First-principles data

Q: What does DFT (r2SCAN) give for Lu<sub>3</sub>NiAl<sub>3</sub>Ge<sub>2</sub> (P-62m)?
A: The optical reflectivity at a wavelength of 589 nm is 48.72 %, the refractive index at 589 nm is 3.566, the 589 nm extinction coefficient is 2.640, the refractive index at 193 nm is 1.226 and the 193 nm extinction coefficient is 2.288.

Q: What does DFT (r2SCAN) give for TiCoGe (P-62m) (at 5 GPa)?
A: The optical reflectivity at a wavelength of 589 nm is 56.92 %, the refractive index at 589 nm is 3.553, the 589 nm extinction coefficient is 3.502, the refractive index at 193 nm is 1.932 and the 193 nm extinction coefficient is 2.061.

Q: What does DFT (r2SCAN) give for RhSn (C2/m)?
A: The optical reflectivity at a wavelength of 589 nm is 53.77 %, the refractive index at 589 nm is 3.344, the 589 nm extinction coefficient is 3.172, the refractive index at 193 nm is 1.705 and the 193 nm extinction coefficient is 2.493.

Q: What does DFT-PBEsol give for Mg<sub>4</sub>ZnTe<sub>5</sub> (R-3m)?
A: The optical reflectivity at a wavelength of 589 nm is 36.95 %, the refractive index at 589 nm is 4.033, the 589 nm extinction coefficient is 0.505, the refractive index at 193 nm is 1.186 and the 193 nm extinction coefficient is 2.646.

Q: What does TPSS give for Pd<sub>3</sub>Au<sub>3</sub>In<sub>2</sub> (Pmmm) (-1.5% uniaxial strain along [001])?
A: The optical reflectivity at a wavelength of 589 nm is 59.96 %, the refractive index at 589 nm is 2.343, the 589 nm extinction coefficient is 3.498, the refractive index at 193 nm is 1.454 and the 193 nm extinction coefficient is 1.796.

Task: estimate the DFT-PBEsol result for PdIn<sub>2</sub>F<sub>5</sub> (P4/mmm) (+2% biaxial strain in the (001) plane, other dimensions held) (remark: doubtful: the k-mesh, or the interpolation on it, may be too coarse).
Answer: optical reflectivity at a wavelength of 589 nm 5.511 %, refractive index at 589 nm 1.600 and 589 nm extinction coefficient 0.114

Task: estimate the DFT (r2SCAN) result for WAu<sub>5</sub> (P-62m) (+2.4% biaxial strain in the (0001) plane, other dimensions held).
Answer: optical reflectivity at a wavelength of 589 nm 48.42 %, refractive index at 589 nm 3.786, 589 nm extinction coefficient 2.541, refractive index at 193 nm 1.250 and 193 nm extinction coefficient 1.974

Q: What does DFT (r2SCAN) give for ZrRuSi (P-62m) (+4.5% uniaxial strain along [11-20], other dimensions held) (remark: doubtful: the k-mesh, or the interpolation on it, may be too coarse)?
A: The optical reflectivity at a wavelength of 589 nm is 53.28 %, the refractive index at 589 nm is 4.124 and the 589 nm extinction coefficient is 3.009.

Q: What does rev-vdW-DF2 give for In<sub>4</sub>S<sub>2</sub>Se<sub>3</sub>Te (Pm) (at 4.5 GPa)?
A: The optical reflectivity at a wavelength of 589 nm is 37.43 %, the refractive index at 589 nm is 3.861, the 589 nm extinction coefficient is 1.025, the refractive index at 193 nm is 1.614 and the 193 nm extinction coefficient is 2.202.

Task: estimate the HSE06+BSE result for MgZnHfO<sub>4</sub> (Cm).
Answer: optical reflectivity at a wavelength of 589 nm 9.993 % and refractive index at 589 nm 1.925

Q: What does DFT-PBEsol give for Sn2BiSbTe5 (P1)?
A: The optical reflectivity at a wavelength of 589 nm is 68.29 %, the refractive index at 589 nm is 3.358, the 589 nm extinction coefficient is 4.834, the refractive index at 193 nm is 1.441 and the 193 nm extinction coefficient is 1.881.

Task: estimate the DFT-PBEsol result for MnFe<sub>6</sub>Al<sub>5</sub> (Cmmm).
Answer: optical reflectivity at a wavelength of 589 nm 59.60 %, refractive index at 589 nm 3.188, 589 nm extinction coefficient 3.745, refractive index at 193 nm 1.932 and 193 nm extinction coefficient 1.907